Calculated properties

DFT (PBEsol) run on Bi3 Br1 O4 (space group #123) (remark: without LO-TO splitting) finished: highest-frequency Γ mode without LO–TO splitting = 488 1/cm
HISS run on BeZnB (space group F-43m) finished: bulk modulus K = 137 GPa
r2SCAN meta-GGA run on Mo1 Ru1 (space group #187) (remark: without LO-TO splitting) finished: highest-frequency Γ mode without LO–TO splitting = 136 1/cm
DFT-LDA run on Ge2 S3 (space group #12) finished: softest optical mode frequency at q = 0 (negative if unstable) = 71.52 1/cm
PET-OMAD-S (machine-learned potential) run on Cs1 H6 K1 Rb1 Rh1 (space group #156) finished: formation enthalpy = -0.34 eV atom⁻¹
r2SCAN meta-GGA run on Ba1 Mg1 O2 (space group #63) finished: me* = 0.56 m_e
PET-OMAD-S (machine-learned potential) run on Pd7 V1 (space group #139), uniaxial [110] strain of +2%, laterally clamped finished: softest optical mode frequency at q = 0 (negative if unstable) = 102.4 1/cm
HSE06 hybrid DFT run on Ge3 Pb2 Si3 (space group #6) finished: DOS near EF (about ±0.4 eV) = 0.048 states/eV per atom, highest phonon frequency at q = 0 for the cell used in the calculation = 398.7 1/cm
r²SCAN+rVV10 run on As2S2Se (space group R3m) finished: formation enthalpy = -0.13 eV atom⁻¹
r2SCAN meta-GGA run on tetragonal perovskite KNbO3, uniaxially strained by -1.5% along [001] finished: softest optical mode frequency at q = 0 (negative if unstable) = -155.6 1/cm
TASK run on Na1 O8 S2 Sc1 (space group #164) (remark: doubtful) finished: me* = 1.47 m_e
evGW0@r²SCAN run on Cs2 Cu1 F6 K1 (space group #225), -2.4% biaxial strain parallel to (111) finished: calculated electronic band gap = 6.37 eV
r²SCAN+D3(BJ) run on Sn3SeS5 (space group R3) (remark: without LO-TO splitting) finished: highest-frequency Γ mode without LO–TO splitting = 336 1/cm
r²SCAN+D3(BJ) run on F3 Sb1 (space group #40), at p = 2 GPa finished: calculated direct band gap = 5.565 eV
HSE06 hybrid DFT run on Ti3TaIn2 (space group P4/mmm) finished: atomic volume = 18.5 A^3/atom
DFT (PBEsol) run on Au1 Ba2 Si1 (space group #160) finished: formation enthalpy = -0.54 eV atom⁻¹
B3PW91 run on In2Si2S3O3 (space group P1), +1% uniaxial strain along [001] finished: calculated electronic band gap = 3.09 eV
DFT (PBEsol) run on Cu2 Mo1 Ti1 (space group #44) finished: DOS near EF (about ±0.2 eV) = 1.167 states/eV per atom, mean carrier speed at the Fermi energy = 1.834 10⁵ m/s, shear modulus (VRH average) = 40.01 GPa, polycrystalline Young's modulus (Hill) = 111.8 GPa, Drude plasma energy ħω_p averaged over directions = 3.511 eV, ωp (basal plane) = 3.277 eV
r²SCAN50 run on O1 Se3 Te1 (space group #1), under biaxial strain of +2% in the (010) plane, other dimensions fixed finished: calculated electronic band gap = 4.51 eV
BEEF-vdW run on As5 Ga3 In2 (space group #119), lattice parameters set to In2Ga3Sb5 values finished: calculated electronic band gap = 0.00 eV; vs experiment: Ga0.6In0.4As (alloy, F-43m): band gap 0.9 eV (polycrystal, direct, n-type, extrapolated to 0 K, optical absorption)
vdW-DF-cx run on Ca1 Cu2 In1 (space group #123) finished: atomic volume = 18.9 A^3/atom
DFT (PBEsol) run on Ag3 Ca1 Ga2 (space group #65) finished: DOS near EF (about ±0.2 eV) = 0.343 states/eV per atom, shear modulus (VRH average) = 36.12 GPa, polycrystalline Young's modulus (Hill) = 94.23 GPa, Poisson's ratio (Hill) = 0.304, longitudinal sound speed in the polycrystalline material = 4.185 km/s, vt (polycrystal) = 2.219 km/s
DFT (PBEsol) run on Ba1 Pt1 Si1 Sn2 (space group #107) finished: atomic volume = 23.8 A^3/atom
PET-MAD-S 1.6+D3(BJ) (machine-learned potential) run on Br2 Fr1 K1 (space group #166) (remark: without LO-TO splitting) finished: highest-frequency Γ mode without LO–TO splitting = 113 1/cm
r2SCAN meta-GGA run on As1 Au1 O2 Ti4 (space group #187) finished: ρ(300 K) = 122.0 μΩ-cm
PET-OMat-S+D3(BJ) (machine-learned potential) run on wurtzite MgSe (space group P63mc), +2.25% uniaxial strain along [1-100] finished: atomic volume = 26.0 A^3/atom
DFT (PBEsol) run on Ag1 As1 Ba2 (space group #160) finished: hole eff. mass (directional harmonic avg.) = 0.890 m_e, shear modulus (VRH average) = 11.12 GPa, polycrystalline Young's modulus (Hill) = 28.69 GPa, C11 = 38.23 GPa, C12 = 18.45 GPa
DFT (PBEsol) run on Ba1 Bi2 O6 Zr1 (space group #148) finished: bulk modulus K = 66 GPa
PET-MAD-S 1.6 (machine-learned potential) run on Ga2 Sc1 Zn1 (space group #166) finished: atomic volume = 17.7 A^3/atom
HISS run on ScTaAg (space group P4/nmm) finished: calculated electronic band gap = 0.00 eV
mTASK run on kesterite Cu2ZnSnS4, uniaxially strained by +1% along [001] finished: calculated electronic band gap = 1.09 eV
HSE06 hybrid DFT run on KNa4Cl5 (space group R-3m) finished: atomic volume = 24.3 A^3/atom